With r2SCAN, we obtain for Mg substituting for Ru at the I2 intrinsic stacking fault on (0001) in Ru (space group P6_3/mmc) (remark: not checked against measurements; the reference site may not be converged) an E_seg at the site nearest the fault plane, negative for binding of -0.559 eV.
With PBEsol on r2SCAN geometries, we obtain for Ti on Ga's site at the inversion domain boundary of the type IDB* on (10-10) in GaN (space group P63mc) (charge +1) (remark: not checked against measurements) an E_seg at the site nearest the fault plane, negative for binding of -0.101 eV and a minimum segregation energy among sites near the fault, negative if attractive of -0.138 eV.
Calculations on B_Si at the (0001) stacking fault in TaSi2 (space group P6_222) (one half-crystal displaced by 1/6[2-1-10] relative to the other) with r2SCAN (remark: not checked against measurements) yield an E_seg at the site nearest the fault plane, negative for binding of 0.118 eV, a minimum segregation energy among sites near the fault, negative if attractive of -0.013 eV and a Δγ per 1% of sites (dilute random solution estimate) of 4.6 mJ/m².
Calculations on Si substituting for As at the (110) antiphase boundary in AlAs (space group F-43m) (translated along the interface relative to the ideal geometry, total charge -1) with PBEsol on r2SCAN geometries (remark: not checked against measurements; the reference site may not be converged) yield an E_seg at the site nearest the fault plane, negative for binding of -0.522 eV.
Calculations on W replacing Cu at the coherent twin interface with (111) twin plane in Cu (space group Fm-3m) with r2SCAN (remark: not checked against measurements) yield an E_seg at the site nearest the fault plane, negative for binding of 0.083 eV and a minimum segregation energy among sites near the fault, negative if attractive of -0.011 eV.
Calculations on substitutional B on the N site at the coherent (111) twin boundary with the mirror plane on the cation layer in TiN (space group Fm-3m) with r2SCAN (remark: not checked against measurements; the reference site may not be converged) yield an E_seg at the site nearest the fault plane, negative for binding of -0.011 eV, a minimum segregation energy among sites near the fault, negative if attractive of -0.030 eV and a Δγ per 1% of sites (dilute random solution estimate) of 1.9 mJ/m².
With RPBE on r2SCAN geometries, we obtain for Pd substituting for Rh at the (110) antiphase boundary in RhAl (space group Pm-3m) (displacement vector 1/2[1-11], after lateral displacement from the ideal structure) (remark: not checked against measurements) an E_seg at the site nearest the fault plane, negative for binding of -0.623 eV.
Calculations on P replacing Te at the coherent twin interface with (111) twin plane in CdTe (space group F-43m) (rotational twin, charge state -1) with PBEsol on r2SCAN geometries (remark: not checked against measurements) yield a dopant segregation energy at the site closest to the fault plane, taken from the side of the polar fault with the lower dopant energy, negative values meaning segregation is favored of 0.019 eV and a dopant segregation energy at the most favorable site near the fault, taken from the side of the polar fault with the lower dopant energy, negative values meaning segregation is favored of 0.009 eV.
Calculations on one N atom filling a single Cu vacancy 1.0 Å beneath the Al-terminated (001) facet of CuAl2 (θ) (N shifts off the site during geometry optimization) with rev-vdW-DF2 (remark: this method missed its lab check on pure metals; metastable, as a structure with a displaced host atom lies lower; reference state: metastable, as the impurity lies lower away from the site) yield an E_seg (vs. equivalent site 3.5 Å deep, negative when this site is preferred) of -0.78 eV.
Calculations on substitutional Hf on the Si site at the (111) extrinsic stacking fault in Si (space group Fd-3m) (q = 0) with PBEsol on rescaled r2SCAN geometries (VASP) (remark: not checked against measurements; a lower structure may be missing) yield an E_seg at the site nearest the fault plane, negative for binding of -0.723 eV.
With PBEsol on rescaled r2SCAN geometries (VASP), we obtain for Si substituting for C at the (0001) triple Shockley-type stacking fault, (5,3) in Zhdanov notation, in SiC (space group P6_3mc) (polytype 4H, Zhdanov numbers along the outward normal of the Si face, net charge 0) (remark: not checked against measurements) a segregation energy E_seg from a cubic site in the bulk to the site nearest the stacking-fault plane (negative values indicate attraction) of 0.006 eV.
With RPBE on r2SCAN geometries, we obtain for Pb replacing Rh at the coherent twin interface with (111) twin plane in Rh (space group Fm-3m) (remark: not checked against measurements) an E_seg at the site nearest the fault plane, negative for binding of -0.034 eV and a minimum segregation energy among sites near the fault, negative if attractive of -0.033 eV.